DFT results

* amorphous In-Ga-Zn oxide (In:Ga:Zn = 1:1:2), O atom (bonded to 2 In and 1 Ga at 1.90 to 2.09 Å), defect-free, quenched sample 4: r²SCAN with semicore states (remark: such values missed their lab check; a learned potential made the glass) ¹⁷O NMR quadrupolar coupling parameter C_Q 5.19 MHz
* unsupported (001) nanosheet comprising 6 cationic layers of orthorhombic Pca21-ZrO2, polarization along c, 1 OH⁻ adsorbed on the positive surface and 1 H⁺ on the negative surface per 27 Å² cell: HSE06 on r²SCAN+rVV10 geometries (remark: not checked against measurements; sensitive to the arrangement of H; the k-mesh can miss a band edge) ionisation potential at the positive polar surface 7.21 eV, ionization energy of the negative polar surface 7.19 eV, EA of the positively polarized surface 2.36 eV, electron affinity (EA) on the face with negative polarisation charge 2.34 eV, computed E_g (counting any surface states) 4.85 eV